First-principles data

the H-decorated V_O near the interface between SiO2 and GaN(1-100) (0.7 Å into the amorphous SiO2 from interface 1) was studied in HSE06 (remark: one site in one model; not checked against measurements), where its passivation reaction energy (negative if exothermic) exchanging atoms with H2 molecules (Fermi level at mid-gap of GaN) equals -0.84 eV.

W on Zn's site with added H near the interface of amorphous Al2O3 on amorphous InGaZn4O7 (0.0 Å into the amorphous Al2O3 from interface 1) was studied in r²SCAN (remark: one site in one model; the passivant doesn't stay bonded at the defect; its depth differs with its charge; not checked against measurements), where its passivation reaction energy (negative if exothermic) exchanging atoms with H2 molecules (Fermi level at mid-gap of amorphous InGaZn4O7) equals -0.72 eV.

Within r²SCAN, C_Si–H complex near the SiO2/Si(001) interface (model 3) (3.6 Å into the Si from interface 1) (remark: one site in one model; not checked against measurements) is found to have a passivation reaction energy (negative if exothermic) exchanging atoms with H2 molecules (Fermi level at mid-gap of Si) of 0.21 eV.

a Ga dangling bond (backed by three As) with added H near the interface of Al2O3 on In0.5Ga0.5As(110) (1.1 Å into the In0.5Ga0.5As from interface 1, the upper (110) face of In0.5Ga0.5As against Al2O3) was studied in r²SCAN (remark: one site in one model; a lower structure may be missing; not checked against measurements), where its passivation reaction energy (negative if exothermic) exchanging atoms with H2 molecules (Fermi level at mid-gap of In0.5Ga0.5As) equals -0.02 eV.